niobium trialuminide in I4/mmm, no. 139, vacant niobium site, Strukturbericht D0_22 by RPBE + dilute-defect thermodynamics (remark: not checked against measurements) => effective defect formation energy in the stoichiometric compound at low temperature 1.63 eV
tantalum disilicide in P6$_2$22, no. 180, off-center Si_Ta by PBEsol + dilute-defect thermodynamics (remark: not checked against measurements) => effective defect formation energy in the stoichiometric compound at low temperature 3.22 eV
HfAl intermetallic in Cmcm, no. 63, antisite hafnium on the aluminum sublattice by RPBE + dilute-defect thermodynamics (remark: not checked against measurements) => effective defect formation energy in the stoichiometric compound at low temperature 1.18 eV
Pd$_2$Al$_3$ intermetallic in P-3m1, no. 164, vacant aluminum site, Al site with multiplicity 1 and Wyckoff letter a by r2SCAN + dilute-defect thermodynamics (remark: not checked against measurements) => effective defect formation energy in the stoichiometric compound at low temperature 1.90 eV
titanium disilicide in Fddd, no. 70, antisite silicon on the titanium sublattice, a < b < c by PBEsol + dilute-defect thermodynamics (remark: not checked against measurements) => effective defect formation energy in the stoichiometric compound at low temperature 2.82 eV
pentatitanium trisilicide in P6$_3$/mcm, no. 193, native silicon interstitial by r2SCAN + dilute-defect thermodynamics (remark: not checked against measurements) => effective defect formation energy in the stoichiometric compound at low temperature 1.61 eV
Al$_2$Y intermetallic in Fd-3m, no. 227, antisite yttrium on the aluminum sublattice by PBEsol + dilute-defect thermodynamics (remark: not checked against measurements) => effective defect formation energy in the stoichiometric compound at low temperature 1.87 eV
tantalum trialuminide in I4/mmm, no. 139, antisite tantalum on the aluminum sublattice, Al 2b site, D0_22 structure by r2SCAN + dilute-defect thermodynamics (remark: not checked against measurements) => effective defect formation energy in the stoichiometric compound at low temperature 1.41 eV